DFT results

Crystal	Space group	Case	Functional	Remark	Result
Co2Mn3	C2/m	-	AM05	not the ground state	density of states within about 0.2 eV of the Fermi level 1.504 states/eV per atom; largest spin moment on one atom 0.000 μB
SrLa4Mg	P4/mmm	-	PBEsol	-	density of states within about 0.2 eV of the Fermi level 1.234 states/eV per atom; shear modulus (Hill average) 14.26 GPa; Young's modulus (Hill average) 35.87 GPa; elastic constant C11 43.50 GPa; elastic constant C12 8.62 GPa; elastic constant C13 20.97 GPa
BaMgAg2Al	I-4m2	-	LAK	-	density of states within about 0.2 eV of the Fermi level 0.526 states/eV per atom
Y4Pt3Ga	Pmm2	under biaxial strain of +2% in the (001) plane	r2SCAN+SOC	-	density of states within about 0.2 eV of the Fermi level 0.610 states/eV per atom